{"formula": "Co at the Rh(111)/TiN(111) coincidence interface with N-terminated TiN", "case": "most favorable segregation site, 1 solute per 1.00 nm², supercell with 16:13 surface cells, rotation angle 13.9°, in-plane strains in TiN of -0.4% and -0.4%", "xc": "DFT-r2SCAN", "remark": "an idealized interface, with no sites tried inside the TiN", "nearest N neighbor distance of the Co solute [Å]": 2.18, "nearest Rh neighbor distance of the Co solute [Å]": 2.53, "nearest Ti neighbor distance of the Co solute [Å]": 2.83, "atoms-in-molecules (AIM) charge of the Co solute atom [e]": 0.69, "Hirshfeld magnetic moment of the Co solute [μB]": 2.11, "Voronoi volume V_V of solute Co [Å³]": 12.5}